Computed values

A (112)-oriented surface of NbW7 in P4/mmm was studied in r2SCAN, where its work function equals 4.75 eV.